Simulation summary

## MgMnCu2S4 (I-42m)
GGA-PBEsol results
remark: without LO-TO splitting
highest phonon wavenumber at q = 0 (without LO–TO splitting): 375 cm^-1

## Sn3S5Se (P31m)
SevenNet-l3i5+D3(BJ) (machine-learned potential) results
remark: without LO-TO splitting
highest phonon wavenumber at q = 0 (without LO–TO splitting): 323 cm^-1

## In3FeSc3Ge2 (P-62m)
PET-OMat-S (machine-learned potential) results
remark: without LO-TO splitting
highest phonon wavenumber at q = 0 (without LO–TO splitting): 250 cm^-1

## Bi4Sb2Se4Te5 (Cm)
rVV10 results
remark: without LO-TO splitting
highest phonon wavenumber at q = 0 (without LO–TO splitting): 161 cm^-1

## CoFe3Mn (Cmmm)
GGA-PBEsol results
remark: without LO-TO splitting
highest phonon wavenumber at q = 0 (without LO–TO splitting): 333 cm^-1

## Hf2TaRu (P4/mmm)
PET-MAD-S 1.6 (machine-learned potential) results
remark: without LO-TO splitting
highest phonon wavenumber at q = 0 (without LO–TO splitting): 179 cm^-1

## Ga3RhCa (I4mm)
PET-OMat-S (machine-learned potential) results
remark: without LO-TO splitting
highest phonon wavenumber at q = 0 (without LO–TO splitting): 223 cm^-1

## AlPt3Mg2 (Cmmm)
SevenNet-0 (machine-learned potential) results
remark: without LO-TO splitting
highest phonon wavenumber at q = 0 (without LO–TO splitting): 355 cm^-1